[PBEsol] L11 CuPt, substitutional chromium on the copper site, site fraction 1/16: substitutional energy = 0.23 eV
[PBEsol] NaAg2PS4 in I-42m: volume per atom = 21.7 Å^3/atom